Computed values

When intermetallic Ti2Pd7 in No. 12 is calculated with MACE-MPA-0 (machine-learned potential), the E_form is -0.34 eV per atom. When Co2CuAl4 in R-3m is calculated with PBEsol, the E_form is -0.42 eV per atom. When indium monobismuthide in No. 10 (ordering with P2/m symmetry, 42% of pairs unlike) is calculated with HSE06 (remark: doubtful: it includes the strain energy of another functional's geometry), the E_form is 0.05 eV per atom. We ran HSE06 on intermetallic Ta6FeBi2 in No. 189 and found that its E_form is 0.35 eV per atom.